Calculated properties

With RPBE//rev-vdW-DF2, we obtain for COH adsorbed on Al/Ru-terminated RuAl(110) (remark: the same calculation in rev-vdW-DF2 missed its lab check) a formation energy relative to CH4(g), H2O(g) and H2(g) of 1.48 eV.

Calculations on C interstitial near the nitrided SiO2/4H-SiC interface on the polar (0001) and (000-1) faces (0.4 Å into the 4H-SiC from interface 1, the Si face, (0001), of 4H-SiC against nitrided SiO2, bonded to 4 Si at charge +2, bonded to 4 Si at charge -2, Fermi level at the VBM of 4H-SiC, against graphite) with r²SCAN (remark: one site in one model; the defect moves or rebonds away from this site; a charge may be bound only by the small cell; its depth differs with its charge; not checked against measurements) yield a formation energy (q = +2) of 4.48 eV.

With RPBE//rev-vdW-DF2, we obtain for Al(N(CH3)2) adsorbed on Al/Cu-terminated η2-CuAl(001) (axes b < c < a) (remark: the same calculation in rev-vdW-DF2 missed its lab check) an E_form using solid Al and CH4, NH3 and H2 gases as references of 1.83 eV.

Calculations on Ru(cyclo[C(CH2CH2)CHCHCHCHCH]) adsorbed on Ru(10-15) precovered with 13.3 O atoms per nm² (A = 1.35 nm²) with rev-vdW-DF2 (remark: this method missed its lab check on clean surfaces; the layer rearranges into a higher form than its reference, and a lower one may exist; the search may have missed a lower arrangement of the layer) yield an E_f [reference phases: Ru(s), CH4(g), H2(g)] of 7.62 eV and a change in adsorption energy relative to the clean surface (positive = weaker binding) of 2.33 eV.